Computed values

Q: What does PBE give for BaCa₃Au₄ (P2/c)?
A: The total magnetic moment per atom is 0.00 μ_B/atom.

Task: estimate the r2SCAN result for NpP (Fm3̄m).
Answer: theoretical density 9.32 g/cc, energy relative to the most stable decomposition products -393 meV/atom, atomization energy per atom 5.37 eV/atom and D(E_F) 0.35 per eV per atom

Q: What does BEEF-vdW give for Sc₄MgNi₂Pd₂ (I4/mmm)?
A: The formation enthalpy is -0.59 eV/atom.

Task: estimate the r2SCAN result for Rb2SnTeO6 (P-1).
Answer: STH binding energy 1.18 eV and position of the hole polaron level relative to the valence band edge 2.64 eV

Task: estimate the r2SCAN result for Rb₂SiF₆ (P3̄m1).
Answer: theoretical E_g 8.37 eV

Q: What does PBE give for ReIr (Pmma)?
A: The theoretical density is 21.58 g/cc, the energy relative to the most stable decomposition products is -109 meV/atom, the atomization energy per atom is 7.88 eV/atom and the D(E_F) is 0.52 per eV per atom.

Q: What does HSE06 give for four-coordinate F adjacent to Sr in HfO₂ (Δμ(O) = −1.6 eV) (remark: Fermi level 2 eV below the conduction edge)?
A: The defect formation energy is 0.325 eV.

Task: estimate the r2SCAN result for a (213̄0)-oriented surface of WC-type ZrS.
Answer: surface energy per unit area 1.83 J m⁻²

Task: estimate the r2SCAN result for a neutral missing O atom in BaTa₂O₃(AsO₄)₂ (R3̄c) (oxygen-rich environment).
Answer: defect formation energy 2.02 eV

Q: What does PBE give for a (105)-oriented surface of Ir₂ZnB₂ (I4/mmm)?
A: The surface energy per unit area is 1.93 J m⁻².

Q: What does r2SCAN give for TiFeRuSi (F4̄3m)?
A: The formation enthalpy is -0.71 eV/atom.

Q: What does PET-MAD give for a (0001)-oriented surface of Nb₂In₂C (R3̄m)?
A: The energy of the H₂ dissociation transition state, optimised and evaluated with a machine-learned interatomic potential is 0.86 eV and the MLIP energy of adjacent coadsorbed H₂ fragments (MLIP-relaxed structures) is 0.36 eV.